pair of neutral Re and Au atoms in vacuum, lowest electronic state found, relative to the separate atoms | scalar-relativistic ωB97M-V (remark: not checked against measurements; lacks spin-orbit coupling, which matters here) | interatomic potential energy U(r) at r = 1.1 Å 198.2 eV | interatomic potential energy U(r) at r = 1.2 Å 124.5 eV | interatomic potential energy U(r) at r = 1.3 Å 79.08 eV | interatomic potential energy U(r) at r = 1.4 Å 50.72 eV | interatomic potential energy U(r) at r = 1.5 Å 32.80 eV | interatomic potential energy U(r) at r = 1.6 Å 21.35 eV